tetragonal Al3Ru2 in I4/mmm, #139, diffusion of interstitial O, at the highest saddle for diffusion in three dimensions, O next to 3 Al and 2 Ru / r2SCAN / ħω of O (softer of two modes perpendicular to the path, fixed host) 67 meV / vibrational quantum of O for the higher of two modes orthogonal to the reaction coordinate (rigid host) 90 meV
amorphous InGaZnO4, O atom (bonded to 3 In and 1 Ga; 2.97 Å from the defect) at an O vacancy (charge 0; the missing O was bonded to 3 In and 1 Zn; nearest metals In at 1.3 Å, In at 2.1 Å, Zn at 2.2 Å, In at 2.9 Å and Ga at 3.0 Å) / LAK on r2SCAN geometries (remark: such values missed their lab check; a learned potential made the glass) / ¹⁷O quadrupolar coupling constant C_Q 3.01 MHz
gaseous MnMe2, name: dimethylmanganese / ωB97X-D3(BJ) / Hirshfeld charge on Mn 0.56 e / net Hirshfeld charge of each methyl (CH3) ligand -0.28 e / Hirshfeld spin population ρ_spin(Mn) 4.89 / Hirshfeld spin population of each methyl group bound to the central atom 0.06
amorphous phase of In-Ga-Zn-O with 1:3:2 cation stoichiometry, O atom (bonded to 2 Ga and 1 Zn; 2.83 Å from the defect) at interstitial H (charge -1; as H on metal; nearest metals Ga at 1.6 Å, Ga at 2.4 Å, Zn at 2.4 Å, Ga at 2.8 Å and Zn at 2.9 Å) / HSE06 on r2SCAN geometries (remark: such values missed their lab check; a learned potential made the glass; usually not the lowest form at this charge; includes a lasting rearrangement of the glass) / ¹⁷O quadrupolar coupling constant C_Q 4.41 MHz
cubic zinc selenide, point defect Sn(Zn), charge +2, no free-carrier scattering, 1e20 defects/cm³ / r2SCAN + T-matrix and Boltzmann transport (remark: this method missed its lab check on dopants that give free carriers; the defect's scattering is probably a little low; the change in the bonds probably reaches beyond the atoms calculated) / mean phonon-defect scattering rate at 0.5 THz (force-constant perturbation only) 0.024 ns⁻¹ / mean phonon-defect scattering rate at 1 THz (force-constant perturbation only) 0.46 ns⁻¹ / mean phonon-defect scattering rate at 1.5 THz (force-constant perturbation only) 5.4 ns⁻¹ / mean phonon-defect scattering rate at 2 THz (force-constant perturbation only) 55 ns⁻¹ / mean phonon-defect scattering rate at 3 THz (force-constant perturbation only) 26 ns⁻¹
α-AlF3(01-12) with one added AlF3 unit, reaction AlCl* + F* + HCl(g) → AlCl2* + HF(g) at the added Al atom (originally bonded to 5 F), 1.92 nm² cell / ωB97M-V//r2SCAN+rVV10 (remark: not checked against measurements; a state may be metastable) / ΔE of ligand uptake 0.41 eV
amorphous Ga2O3, Ga atom (bonded to 4 O; 3.14 Å from the defect) at an O vacancy (charge +2; the missing O was bonded to 4 Ga; nearest metals Ga at 1.9 Å, Ga at 2.1 Å, Ga at 2.4 Å, Ga at 2.6 Å and Ga at 3.1 Å) / LAK on r2SCAN geometries (remark: such values missed their lab check; a learned potential made the glass) / ⁷¹Ga quadrupole coupling constant (C_Q) 10.7 MHz
Si(111), with one H on each top Si atom, etch step (*Si)3SiH + HF(g) → (*Si)3SiF + H2(g) (HF replacing H), 1.15 nm² cell / transition-state theory on HSE06-D3(BJ)//r2SCAN+rVV10 (remark: r2SCAN+rVV10 missed its lab check on barriers) / log10 of the rate in s⁻¹ at which a free site reacts over the barrier with the gas at 1 Torr, 25 °C -18.7 / log10 of the rate in s⁻¹ at which a free site reacts over the barrier with the gas at 1 Torr, 250 °C -9.2 / log10 of the rate in s⁻¹ at which a free site reacts over the barrier with the gas at 1 Torr, 600 °C -4.1 / lg(k/s⁻¹) at 25 °C, reactant already adsorbed -11.8
the gas-phase dissociation SiHFClBr → SiFClBr + H / ωB97M-V//ωB97X-D3(BJ) (remark: not checked against measurements) / energy required to break the bond at T = 0 K 3.97 eV
wurtzite GaN with a Sc cation site fraction of 16.7% and every dopant column along c fully occupied, stress-free, Ga40Sc8N48 cell, uniform polarization reversal through the layered hexagonal structure / PBEsol (remark: the same calculation in r2SCAN+rVV10 missed its lab check; real films switch at far lower fields) / intrinsic coercive field from the maximum slope of the switching path, forward 31.8 MV/cm / backward-switching intrinsic Ec, from the steepest gradient of the energy–polarization path 31.9 MV/cm
hydrogen adatom on silicon-precovered molybdenum (321) (16.2 × 10¹⁴ Si atoms/cm²), 1.11 nm² cell / RPBE//rev-vdW-DF2 (remark: the same calculation in rev-vdW-DF2 missed its lab check on clean surfaces) / formation energy relative to H2(g) -0.08 eV / ΔΔE_ads vs. clean surface (positive = weaker binding) 0.61 eV
substitutionally doped 2H-MoSe2 (P63/mmc, As on Se, site fraction 6.25%, N_As = 2.0×10²¹ cm⁻³), bulk layered crystal, periodic array of neutral dopants, at the undoped r2SCAN+rVV10 lattice, no spin-orbit coupling / HSE06 on r2SCAN+rVV10 geometries (remark: not checked against measurements) / E_VBM − EF (pristine host, rigid bands, equal hole concentration) 0.461 eV / density of states at the Fermi energy for a rigid-band model of the pristine host with equal hole density 1.3e+22 per eV per cm³
cyclo[C(CH2CH3)CH2CH2CH2CHCH]* → cyclo[C(CH2CH3)CH2CH2CHCHCH]* + H* on Ru(10-11) / optB88-vdW//rev-vdW-DF2 (remark: not checked against measurements) / ΔE_rxn (species adsorbed separately) -0.50 eV
isolated HfO2(110) slab of 5 cation layers cleaved from the bulk polar orthorhombic Pmn21 phase, indexed on a 3.4 × 5.1 × 3.8 Å cell, with 1 HF taken up on each face per 47 Å² cell / r2SCAN on r2SCAN+rVV10 geometries (remark: not checked against measurements; sensitive to the arrangement of H) / absolute electrostatic potential energy difference between the vacuum regions on either side of the slab 0.00 eV
shorted capacitor of wurtzite Al0.67Sc0.33N (0001) on Pt(111) and under Ti-ended TiN(111), 8 cation planes thick, ordered alloy with zigzag chains of the rarer cation, fcc Pt and rock-salt TiN strained to fit the film, abrupt single-domain model, polarized toward the top interface / r2SCAN+rVV10 (remark: the same calculation in HSE06 missed its lab check; the top electrode is strained by up to 5.6%) / electron injection barrier at the electrode from which the polarization points away 1.88 eV / electron Schottky barrier height with polarization pointing toward the interface 1.74 eV / hole barrier height for polarization directed away from the interface 1.42 eV / Schottky barrier for holes ΦBp (P toward the contact) 1.55 eV
clean (100)-oriented TiN surface, reaction Ru(EtCp)2 → C14H17Ru* + H* (by C-H scission, on the surface's metal atoms; Ru(EtCp)2 = bis(ethylcyclopentadienyl)ruthenium) at a full inhibitor layer of hexamethyldisilazane (bound by SiMe3(NHSiMe3) → Si2C6H18N* + ½ H2; 1.7 per nm²), less one molecule per cell,, 1.78 nm² cell / rev-vdW-DF2//r2SCAN+rVV10 (remark: not checked against measurements; from a constrained structure, not a true saddle) / ETS relative to the separated reactants -0.03 eV / activation energy from the adsorbed state 1.13 eV / ΔETS = ETS(with inhibitor) − ETS(without inhibitor), best site on each surface -0.52 eV